| Formula | Space group | Method | Result |
|---|---|---|---|
| Hf₂CN | I4₁/amd | r²SCAN | rms Fermi velocity 9.44 10⁵ m/s; plasma frequency along the a axis 6.69 eV; plasma frequency ωp along b 6.69 eV; Drude plasma frequency for E ∥ c 5.20 eV |
| B2CN | Amm2 | r²SCAN | rms Fermi velocity 5.95 10⁵ m/s; plasma frequency along the a axis 7.48 eV; plasma frequency ωp along b 1.34 eV; Drude plasma frequency for E ∥ c 3.88 eV |
| Sn₄SbTe₇ | P3̄m1 | r²SCAN | rms Fermi velocity 4.76 10⁵ m/s; plasma frequency along the a axis 2.82 eV; plasma frequency ωp along b 2.82 eV; Drude plasma frequency for E ∥ c 2.94 eV |
| RbSn₂P₂ | R3̄m | r²SCAN | rms Fermi velocity 4.04 10⁵ m/s; plasma frequency along the a axis 2.50 eV; plasma frequency ωp along b 2.50 eV; Drude plasma frequency for E ∥ c 1.15 eV; plasma frequency anisotropy ωp,mid/ωp,min 2.2 |